At the r²SCAN+rVV10 level, Ba$_{3}$HgTl (space group No. 63) shows a calculated density of 6.50 g cm⁻³, an E$_{compound}$ − E$_{competing}$ phases of 6 meV per atom, a crystal binding energy relative to isolated atoms of 2.44 eV/atom and a Fermi-level density of states of 0.64 per eV per atom.

According to r²SCAN+rVV10, CdBeSe2 (space group I-42d) has a calculated density of 5.30 g cm⁻³, an E$_{compound}$ − E$_{competing}$ phases of 23 meV per atom and a crystal binding energy relative to isolated atoms of 3.47 eV/atom.